First-principles data

## monoclinic hafnium(IV) oxide, In_Hf–V_O, charge +2, spin 1/2, on the O site with 3 Hf at a mean 2.08 Å, about C1 symmetry, nucleus: Hf with 7 O at 2.04 to 2.26 Å, 4.56 Å from the atom with the most spin
PBEsol on HSE06 geometries results
remark: the isotropic part lacks core polarization
¹⁷⁷Hf isotropic hyperfine parameter a_iso: 0.78 MHz
dipolar ¹⁷⁷Hf hyperfine coupling constant T (A∥ = a_iso + 2T): 1.54 MHz